Simulation summary

Within r2SCAN+SOC, substitutional Ge on the Al site (Ge<sub>Al</sub>) (5-fold site) in Al<sub>3</sub>BaZn (No. 107) (1 in 15) (remark: doubtful: it includes the strain energy of another functional's geometry) is found to have a substitution energy of -0.55 eV.

Substitutional Mo on the Cr site (Mo<sub>Cr</sub>) in Cr<sub>2</sub>Mn<sub>3</sub>V (No. 123) (1 in 8) was studied in DFT (PBEsol), where its substitution energy equals 0.33 eV.

Substitutional Ge on the Ga site (Ge<sub>Ga</sub>) (next to 6 Ga, 3 Nb and 3 V) in C<sub>2</sub>Ga<sub>2</sub>Nb<sub>3</sub>V (No. 156) (1 in 8) was studied in MACE-MPA-0 (machine-learned potential), where its substitution energy equals -0.01 eV.

Within r2SCAN-L, substitutional Te on the P site (Te<sub>P</sub>) (9-fold site) in Co<sub>6</sub>MgP<sub>4</sub> (No. 187) (1 in 12) (remark: doubtful: it includes the strain energy of another functional's geometry) is found to have a substitution energy of 3.38 eV.

Within HSE06 hybrid DFT, substitutional H on the O site (H<sub>O</sub>) in AsBiCa<sub>4</sub>O (No. 107) (1 in 5) is found to have a substitution energy of 5.73 eV.

Within SevenNet-0 (machine-learned potential), substitutional Zn on the Fe site (Zn<sub>Fe</sub>) (next to 3 Co, 7 Fe and 4 Ga) in CoFe<sub>4</sub>Ga<sub>2</sub> (No. 166) (1 in 16) is found to have a substitution energy of 0.38 eV.

Ti substituting for Mn in YMnCrSi2 (I-4m2) (1 in 5) was studied in r2SCAN meta-GGA, where its substitution energy equals 0.08 eV.

Within DFT (PBEsol), substitutional Bi on the Cd site (Bi<sub>Cd</sub>) (site 5 of 6) in Cd<sub>6</sub>MgSe<sub>3</sub>Te<sub>4</sub> (No. 160) (1 in 18) (remark: doubtful) is found to have a substitution energy of 1.60 eV.